Computed values

Q: What does OFR2 give for MgCo2Zn3Si2 in P3m1 (remark: doubtful: it includes the strain energy of another functional's geometry)?
A: The ΔH_f is -0.2 eV/atom.

Task: estimate the DFT-HSE06 result for indium(III) antimonide in P-6m2, No. 187.
Answer: ΔH_f 0.1 eV/atom
As measured, InSb (zincblende, F-43m) has a formation enthalpy of -29.3 kJ/mol, or -0.152 eV/atom (298 K).

Task: estimate the DFT-r2SCAN result for Rb2LiPF6 in Fm-3m.
Answer: ΔH_f -2.6 eV/atom

Q: What does AM05 give for LaY3As4 in Cmmm, No. 65 (remark: doubtful: it includes the strain energy of another functional's geometry)?
A: The ΔH_f is -1.6 eV/atom.

Q: What does PET-OMat-S (machine-learned potential) give for Pb4CuSe2Te3 in I4mm, No. 107?
A: The ΔH_f is -0.3 eV/atom.

Q: What does DFT-PBEsol give for Cs2HgSnS4 in C2?
A: The ΔH_f is -0.8 eV/atom.

Q: What does DFT (LDA) give for C14H4F6N4 in P-1, No. 2 (remark: doubtful: it includes the strain energy of another functional's geometry)?
A: The ΔH_f is -0.5 eV/atom.

Q: What does DFT-PBEsol give for SrCuTe2 in Cmcm?
A: The ΔH_f is -0.7 eV/atom.

Task: estimate the BEEF-vdW result for CaMo2O5 in Pmmn, No. 59 (remark: doubtful: it includes the strain energy of another functional's geometry).
Answer: ΔH_f -2.1 eV/atom

Q: What does vdW-DF-C09 give for La2PbZrO6 in R3, No. 146 (remark: doubtful: it includes the strain energy of another functional's geometry)?
A: The ΔH_f is -3.2 eV/atom.

Task: estimate the DFT-HSE06 result for ordered YIn0.5Ga0.5 in P4/mmm, No. 123 (remark: doubtful: it relaxed to a cell whose proportions differ from the given one's by over 8%).
Answer: ΔH_f -0.6 eV/atom

Q: What does DFT-PBEsol give for P4Te3 in R-3m, No. 166 (remark: doubtful: it relaxed to a cell whose proportions differ from the given one's by over 8%)?
A: The ΔH_f is 0.2 eV/atom.